Simulation summary

tetragonal K8Sb in I4/mmm, #139
functional: r²SCAN
volume: 58 Å³ per atom

tetragonal Ti3Ta2Al12Si3 in I4/mmm, #139
functional: GGA-PBE
bulk modulus: 122 GPa

orthorhombic SrCo5Si3 in Cmcm, #63, non-spin-polarized
functional: r²SCAN
formation energy: -0.2 eV per atom

orthorhombic Sr2CrRuO6 in Cmc2_1, #36
functional: PBE+U
formation energy: -2.4 eV per atom

tetragonal Cs2NiH4 in I4/mmm, #139
functional: HSE06
calculated band gap: 2.7 eV

Tl2Te3 in C2/c
functional: HSEsol
magnetic moment: 0.0 μB per atom

monoclinic Be6B2O9 in P2_1, #4, compare: mixture
functional: RPBE
volume in RPBE: 7.26 Å³ per atom
formation energy in RPBE: -2.425 eV per atom

orthorhombic Pb2S3 in Pnma, #62, compare: mixture
functional: GGA-PBEsol
volume in PBEsol: 25.07 Å³ per atom
formation energy in PBEsol: -0.296 eV per atom